Crystal  Space group  System  Method  Remark  Result
H_i in amorphous InGaZnO₄ with a low mass density of 5.24 g/cm³  -  realization no. 2 of the 168-atom cell, electron chemical potential at the CBM, atomic reference ½H₂  HISS  a learned potential made the glass; not checked against measurements  formation energy at the most stable site (charge +1) -0.46 eV
hydroxylated α-Al₂O₃(0001) termination with 15.3 μ-OH/nm²  -  O atom (bonded to C and Nb; accepting 2 H bonds from O; one of 5 alike) of intact adsorbed Nb(OEt)5, 0.73 nm⁻² coverage  PBEsol ΔSCF on r2SCAN+rVV10 geometries  not checked against measurements  core-level O 1s binding-energy shift (relative to O bonded to C and Nb in gaseous Nb(OEt)5) -0.84 eV
diamond cubic Si  Fd-3m  Ga on Si's site next to interstitial Cr, charge 0, spin 5/2, about C3v symmetry, nucleus: Cr with 9 Si at 2.50 to 2.76 Å and 1 Ga at 2.51 Å, part of the defect and with the most spin  r2SCAN on HSE06 geometries  transition-metal guests' couplings missed their lab check; the orbital term is left out, and may be large; in a test radical the isotropic part was over 25% off the all-electron value  isotropic ⁵³Cr hyperfine coupling a 7.53 MHz; axial ⁵³Cr hyperfine coupling b (A∥ = a + 2b) -0.07 MHz
BCl₃ on GaN(0001) where there are three Cl to every four outermost Ga atoms  -  0.95 intact molecules per nm²  RPBE-D3//r2SCAN+rVV10  not checked against measurements; distant slab atoms move, so it may depend on the cell's size; the slab has an unscreened polarization field  adsorption energy (negative if bound) -0.26 eV
amorphous SiO₂ with 4.1 OH/nm²  -  reaction O-H* + O-Ta(NMe2)4* → (O)2Ta(NMe2)3* + HNMe2 (later ligand exchange; following O-H* + Ta(NMe2)5 → O-Ta(NMe2)4* + HNMe2; the grafted Ta is bonded to one O of the surface), surface cell area 1.45 nm²  rev-vdW-DF2//r2SCAN+rVV10  r2SCAN+rVV10 missed its lab check on barriers; one patch of a glass that a learned potential made; the saddle may be that of another motion  activation barrier 0.30 eV; reverse barrier (from the adsorbed products) 0.93 eV; overall barrier (largest rise from any state to a later one, desorption included) 0.76 eV
monoclinic ZrO2  P21/c  La on Zr's site, net spin 3 μB at charge +2 and 2 μB at charge +1  HSE06  the same atoms are lower as another defect; the host also self-traps holes; from an extrapolated curve; such barriers missed their lab check, and real ones can be far lower  classical capture barrier from the configuration-coordinate curves (hole capture at charge +1) 0.14 eV; Marcus capture barrier (hole capture at charge +1) 0.16 eV
bare (101) surface of anatase TiO₂  -  intact adsorbed N2H4, 0.86 nm⁻² coverage  r2SCAN on r2SCAN+rVV10 geometries  -  shift of the vacuum level by the adsorbate (relative to the adsorbate-free surface) -0.40 eV
TaN  P6̄2m  vacancy-mediated Mg diffusion, occupying the Ta lattice site, associated with a missing Ta atom  RPBE on r2SCAN geometries  not checked against measurements; activation energies built on it missed their lab check  migration barrier (within the (001) plane) 3.74 eV; upper bound on the migration barrier (in all three dimensions) 3.93 eV; top of the highest hop in which the guest moves (above the lowest guest-vacancy pair) 1.42 eV
the aqueous reaction H3PO4 + TiF3(NH2) → NH3 + TiF3(OP(O)(OH)2)  -  undissociated molecules at 1 mol/L in pure water, no explicit solvent  DLPNO-CCSD(T)/CBS//B3LYP-D4 plus ωB97M-V/SMD solvation  checked against only a few measurements  Gibbs energy of reaction at 25 °C -40.6 kJ/mol
HCl adsorbed on Si-terminated PtSi(011) (b < a < c) precovered with 10.1 F nm⁻²  -  1.58 nm² surface supercell  rev-vdW-DF2  this method missed its lab check on clean surfaces; the surface itself rearranges; the layer rearranges into a lower form than its reference; an adsorbed state may be short-lived; the layer has a lower arrangement that the search missed; may include a further rebuilding of the surface  adsorption energy (negative if bound) -0.13 eV; change in adsorption energy from the clean surface (positive if weaker) 0.11 eV
TaC  Fm3̄m  vacancy-mediated Sb diffusion, occupying the C lattice site, associated with a missing C atom  optB86b-vdW on r2SCAN geometries  not checked against measurements; activation energies built on it missed their lab check  migration barrier (in all three dimensions) 3.88 eV; top of the highest hop in which the guest moves (above the lowest guest-vacancy pair) 3.74 eV
clean Pt(111)  -  O atom (in CH2O; bonded to C, and to 2 Pt of the surface) of the adsorbed product of the step OMe* → H2C=O* + H* (earlier: OMe is adsorbed alone), 0.94 nm⁻² coverage  RPBE ΔSCF on r2SCAN+rVV10 geometries  the program warned about the relaxation's electronic state; the product may have lower forms  core-level O 1s binding energy (from the Fermi level, calibrated to one measured line) 530.35 eV
reaction (CH₃)₂NNH₂* → N(CH₃)₂* + NH₂* on Mo(110) precovered with 2.3 (Cp) per nm²  -  1.75 nm² surface supercell  RPBE//rev-vdW-DF2  any barrier to entering the layer is left out  energy of the transition state relative to the gas-phase reactant 0.76 eV
monoclinic gallium(III) oxide  -  Tc atom occupying a Ga lattice site, charge +3, spin 1/2, on the Ga site with 4 O at a mean 1.84 Å, about Cs symmetry, nucleus: Ga with 6 O at 1.91 to 2.20 Å, 3.49 Å from the atom with the most spin, mean of 2 alike  DD-PBE0 on HSE06 geometries  the isotropic part lacks core polarization  isotropic ⁶⁹Ga hyperfine coupling a 2.16 MHz; axial ⁶⁹Ga hyperfine coupling b (A∥ = a + 2b) 0.45 MHz
otherwise uncovered (101̄0) surface of InN  -  reaction AlCl3(g) + NH2* → NH(AlCl2)* + HCl(g) (exchange with a surface group; the two bonds swap partners) at a surface In atom, neighbouring N site occupied by H, cell area 1.61 nm²  HSE06-D3(BJ)//r2SCAN+rVV10  not checked against measurements; the surface rearranged as it relaxed  adsorption energy before reaction (negative if bound) -4.07 eV
amorphous InZnO_x (In/Zn = 2/1)  -  O atom (of a hydroxyl; neighbours Zn at 1.99 Å (which has 4 O), In at 2.15 Å (5 O), Zn at 2.32 Å (5 O); H at 0.987 Å; 0.99 Å from the defect) at interstitial H (charge +1; as a hydroxyl; nearest metals Zn at 2.3 Å, Zn at 2.4 Å, In at 2.7 Å, Zn at 2.9 Å and In at 2.9 Å)  LAK on r2SCAN geometries  such values missed their lab check; a learned potential made the glass  quadrupole coupling C_Q of ¹⁷O -4.23 MHz; field-gradient asymmetry η 0.60
hafnon (HfSiO₄)  -  Cu_Si defect  DD-RSH-CAM  -  distance from the Cu atom to its nearest neighbour, O (charge -2) 1.85 Å; displacement of the Cu atom from the lattice site (charge -2) 0.03 Å; distance from the Cu atom to its nearest neighbour, O (charge -3) 1.89 Å; displacement of the Cu atom from the lattice site (charge -3) 0.05 Å
bare Ru(0001)  -  band of the skeletal bend at N bonded to two C, Ru and Ti (2 modes per cell) at the reacting site after the step Ti(NMe2)4 → Ti(NMe2)3* + NMe2*, 1.0 nm² cell  rev-vdW-DF2  such values missed their lab check in r2SCAN+rVV10; the product may have lower forms  harmonic wavenumber (intensity-weighted mean) 442 cm-1
gas-phase dissociative ionization e⁻ + Mn(MeCp)(CO) → Mn(CO)⁺ + MeCp + 2 e⁻  -  -  CCSD(T)//ωB97X-D3(BJ)  not checked against measurements; a large triples correction; spin-contaminated  thermochemical threshold energy at 0 K 9.86 eV
Al3Sc  Pm-3m  randomly placed Ar atoms on Sc sites, 5.8 per 100 lattice sites, or 23% of the Sc sites  PBEsol  many defects may have changed form on relaxing  density of states at the Fermi level 0.34 states/(eV atom)
HfSi₂  Cmcm  freestanding NW (wire axis ∥ [001], D = 0.92 nm), wire stoichiometry Hf₅Si₁₀, 15 atoms in the 1D unit cell  PBEsol on rescaled r2SCAN geometries  partly reconstructed from the ideal cut  largest atomic magnetic moment 0.17 μB; lowest atomic magnetic moment (negative if opposed to the largest) -0.01 μB; net sum of the atomic magnetic moments (per 15-atom cell) 0.28 μB
fluorite CaF₂  -  Kᵢ defect, in the lowest-lying minimum on its diffusion path  r2SCAN  not checked against measurements  relaxation volume (charge +1, Fermi level at the valence band top) 20.6 Å³; relaxation volume (charge +1, Fermi level at the conduction band bottom) 31.4 Å³
[Zn(C₃H₄N₂)₂(OH)(H₂O)₂]⁺(aq)  -  trigonal bipyramidal, singlet, ligand bound by 2 ring N, protonated at ring N ×2; ligand, in any protonation state: pyrazole  B3LYP-D4/C-PCM with 12 explicit outer waters  -  mean bond length from Zn to the ligand's ring N 2.048 Å; mean bond length from Zn to hydroxide 1.963 Å; mean bond length from Zn to water 2.224 Å; number of hydrogen bonds donated to the outer waters 6; number of hydrogen bonds accepted from the outer waters 3
N-segregated Cu(001)/TiN(001) coincidence interface  -  Γ = 1/0.83 atoms/nm², 13:9 interface supercell, twisted by 33.7°, TiN lattice strained 1.5% and 1.5%  PBEsol  the same calculation in r2SCAN missed its lab check; an idealized interface, with no sites tried inside the TiN  Rice-Wang change in the work of separation per solute atom (negative if embrittling) (solute on the Cu fracture surface) -0.89 eV